DFT results

Ba2Pd3AuGa4 [P-4m2] was studied in r²SCAN, where its modulus of the gold nuclear quadrupole coupling e²Qq/h equals 275 MHz and its frequency of the uppermost Au NQR line equals 138 MHz.
Within r²SCAN, trigonal Co$_2$Ir$_2$Ru [P-3m1, No. 164] is found to have a modulus of the ruthenium nuclear quadrupole coupling e²Qq/h of 5.73 MHz, a frequency of the uppermost Ru NQR line of 1.72 MHz, a zz component of the Ir electric-field-gradient tensor in its principal axis system of 3.97 ×10²¹ V/m², an Ir-site field-gradient asymmetry parameter of 0.00, a modulus of the iridium nuclear quadrupole coupling e²Qq/h of 78.3 MHz and a frequency of the uppermost Ir NQR line of 39.2 MHz.